Simulation summary

molybdenum (110) surface with an ordered (2×1) oxygen adlayer in three-fold hollows at half-monolayer coverage, bis(cyclopentadienyl)ruthenium adsorbed, 1.12 nm² supercell, gas pressure 10 Pa by transition-state theory on rev-vdW-DF2//r2SCAN+rVV10 (remark: not checked against measurements) -> log₁₀ of the equilibrium fractional surface coverage of the undissociated molecule at 250 °C, reactions excluded -6.6